DFT results

As2Se3 (P-3m1) by HSE06 → computed single-layer band gap 1.16 eV
Pu2VCl8 (C2/m) by HSE06 → computed single-layer band gap 2.14 eV
TiBi (No. 129) by r2SCAN+rVV10 → computed single-layer band gap 0.00 eV
La4AuO4I3 (Amm2) by HSE06 → computed single-layer band gap 3.03 eV
Sc<sub>3</sub>Se<sub>4</sub> (No. 166) by r2SCAN+rVV10 → computed single-layer band gap 0.00 eV
BaAsSe2F (P-1) by r2SCAN+rVV10 → computed single-layer band gap 1.85 eV, computed E<sub>g</sub>,dir (monolayer) 1.98 eV
MnTiS<sub>4</sub> (No. 10) by HSE06 → computed single-layer band gap 0.65 eV
C<sub>2</sub>H<sub>8</sub>CoMoN<sub>2</sub>O<sub>4</sub> (No. 14) by HSE06 → computed single-layer band gap 3.88 eV